Computed values

At the r²SCAN level, a suspended (010)-oriented film, 3 nm in thickness, of nickel monosilicide [Pnma, no. 62] (slab of 18 atomic layers, ordered N adlayer (3.5 atoms/nm²) on the top surface, 300 K, transport along [100], projected onto atomic spheres) shows a fraction of the ballistic conductance carried by surface states (more than 75% of their weight within 5 Å of the surface) of 0.0 %. According to DD-r2SCAN, the Al(Si)–Hᵢ pair in alpha-quartz silicon(IV) oxide (energetically preferred configuration in each charge state) (remark: the supercell may bias an open shell's anisotropy; not checked against measurements) has a linear strain dependence of the formation energy under in-plane biaxial tension on (001), defect charge +1, Fermi level pinned at the valence band edge of -44 meV/%, a strain derivative of the defect formation energy for uniaxial stress along [100] (tensile strain positive), charge state +1, EF at the VBM, minimum over defect orientations of -38 meV/% and an upper limit over orientations of the formation energy vs. tensile strain slope, uniaxial stress along [100], charge +1, Fermi energy at the valence band edge of 3 meV/%. According to PBEsol ΔSCF on r2SCAN+rVV10 geometries, a Si atom (bonded to 4 Ta of the surface) of reacted Si2Cl6 (split into ClSi (on Ta), 5 × Cl (on Ta) and Si (on Ta)) on clean Ta(110) surface (θ = 0.81 nm⁻²) (remark: its lab check passed, but had no case like this; other products may be lower) has a Si 2p3/2 binding energy (referenced to the Fermi level, calibrated to one measured line) of 98.12 eV. At the r²SCAN level, C on O's site next to Ga on In's site in bixbyite In2O3 [Ia-3] (charge +4, C1 symmetry) (remark: the defect has a further local mode, which wasn't calculated) shows an average C–O bond length over 2 bonds to the defect C of 1.269 angstrom and a total spin magnetic moment of 0 Bohr magnetons. At the rev-vdW-DF2 level, the cyclic adsorbate cyclo[CCH₂CH₂CHCHCH₂CHCH] on a Rh(100) slab shows a closest C(ads)–Rh(surf) contact of 2.01 angstrom, a closest H(ads)–Rh(surf) contact of 1.98 angstrom, a longest C-C bond length in the adsorbate of 1.53 angstrom and a length of the C–H bond in the adsorbed state of 1.14 angstrom. At the RPBE on r2SCAN geometries level, a Mn(N) center in Ti₂CN [I4₁/amd, no. 141] (ordered alloy) (remark: not checked against measurements) shows a Mn impurity formation energy, referenced to bulk Mn and N₂ of 6.61 eV. At the HSE level, F on O's site next to Lu on Hf's site in monoclinic HfO2 [P21/c] (charge -1, spin 1/2, on the O site with 3 Hf at a mean 2.08 Å, about C1 symmetry, nucleus: Hf with 7 O at 2.05 to 2.24 Å, 3.38 Å from the atom with the most spin) shows a ∫(ρ↑ − ρ↓) dV over the atom's Voronoi cell of 0.029 electrons, a spin-up minus spin-down s occupation in the atom's PAW sphere of 0.001 electrons and a Nd↑ − Nd↓ in the atom's PAW sphere of 0.028 electrons. At the r2SCAN+rVV10 with HSE06 band edges level, a Liᵢ center in 2H-molybdenum(IV) telluride [P6₃/mmc, no. 194] (remark: a lower state may be missing) shows a highest stable charge q of 1 e and a lowest stable charge state q of 0.00 e. At the binary-encounter-Bethe (BEB) theory on G0W0 levels//ωB97X-D3(BJ) level, gaseous GaMe2(NH2) (name: amidodimethylgallium) (remark: not checked against measurements) shows a total electron impact ionisation cross-section at 70 eV of 12.5 Å², a total electron impact ionisation cross-section at 100 eV of 12.2 Å², a total electron impact ionisation cross-section at 200 eV of 9.92 Å², a total electron impact ionisation cross-section at 500 eV of 6.07 Å² and a total electron impact ionisation cross-section at 1000 eV of 3.79 Å². At the r2SCAN+rVV10 level, a single Sb adatom at a close-packed step of fcc Co(100) (remark: this method missed its lab check on barriers) shows a terrace hopping barrier, upper terrace of 0.654 eV, a migration barrier along the step bottom, by hopping of 0.281 eV, a descent saddle-point energy for the hop mechanism, relative to the upper-edge adsorption site of 0.840 eV, an Ehrlich-Schwoebel (ES) barrier, hopping mechanism, as descent saddle minus terrace saddle of 0.221 eV, a step-descent barrier by exchange, from the upper step edge of 0.794 eV and an ES barrier for descent by exchange, E_saddle(step) − E_saddle(terrace) of 0.175 eV. At the r²SCAN level, the As(Si)–Te(Si) pair in diamond cubic elemental silicon (total magnetization (μB): 1 for q = +2, 0 for q = +1) (remark: it has rearranged away from the named sites; the pair isn't bound at some charges; other motions may carry the capture; one vibration describes it poorly; one charge would lose its carrier to a band; from an extrapolated curve; such barriers missed their lab check, and real ones can be far lower) shows an electron capture barrier from Marcus theory (initial charge state +2) of 0.27 eV. According to HSE, Pt on Hf's site in HfZrO4 [Pc] (polar orthorhombic phase, Hf and Zr in alternate (001) planes, charge -3, spin 1/2, about C1 symmetry, nucleus: O with 1 Hf at 1.99 Å, 1 Zr at 2.07 Å and 1 Pt at 2.26 Å, 2.26 Å from the atom with the most spin) (remark: this charge is never the stable one) has an a_iso(¹⁷O) of -94.8 MHz, an anisotropic ¹⁷O hyperfine coupling constant b (A∥ = a + 2b) of -21.1 MHz, a ¹⁷O CQ of -3.58 MHz, an EFG asymmetry parameter η of 0.42, a ∫(ρ↑ − ρ↓) dV over the atom's Voronoi cell of 0.132 electrons and a spin-up minus spin-down s occupation in the atom's PAW sphere of 0.011 electrons. At the HSE06 on r2SCAN geometries level, a Ga atom (bonded to 4 O; 2.50 Å from the defect) at an O vacancy holding two H (charge +2; as one H on metal and a hydroxyl; the missing O was bonded to 2 Ga and 1 Zn; nearest metals Ga at 1.8 Å, Ga at 2.1 Å, Zn at 2.5 Å, Ga at 2.9 Å and Ga at 3.1 Å) in gallium zinc oxide (amorphous, 5 Ga per 1 Zn) (remark: such values missed their lab check; a learned potential made the glass) shows a NQCC C_Q for Ga-71 of -22.5 MHz. According to DD-PBE0 on HSE06 geometries, As on Si's site next to Sc on Si's site in 4H-SiC [P63mc] (4H polytype, charge +1, spin 1/2, on the hexagonal site of Si and the quasi-cubic site of Si, about Cs symmetry, nucleus: C with 4 Si at 1.87 to 1.90 Å, 2.79 Å from the atom with the most spin, mean of 2 alike) has a carbon-13 contact hyperfine coupling of 14.5 MHz, a ¹³C anisotropic hyperfine parameter b (A∥ = a + 2b) of 7.72 MHz and a ∫(ρ↑ − ρ↓) dV over the atom's Voronoi cell of 0.069 electrons. At the GGA-PBEsol level, the band of the symmetric Ti-O stretch of OH bonded to three Ti (mixed with the Ti-O stretch of O bonded to three Ti; the higher in wavenumber of 2 such; 3 modes per cell) on TiN(111) with 1 ML O in the next-layer N positions and H on one third of the O (cell area 0.9 nm²) (remark: such values missed their lab check in r2SCAN+rVV10; an idealized termination) shows an intensity-weighted average harmonic wavenumber of 484 cm-1. At the rev-vdW-DF2 level, the band of the antisymmetric Mo-F stretch of F bonded to Mo (mixed with the Mo-O stretch of OH bonded to Mo; the higher in wavenumber of 2 such; one mode per cell) at the reacting site after the step O-MoF5* + H2O → O-MoF4(OH)* + HF (earlier: MoF6 binds at O-H and loses F as HF) on hydroxylated (0001) surface of α-Al₂O₃ at a bridging OH coverage of 15.3 nm⁻² (cell area 1.4 nm²) (remark: not checked against measurements; the product may have lower forms; less sure, as it couples to atoms that were held) shows an IR intensity per cell with the field normal to the surface of 4.3 km/mol.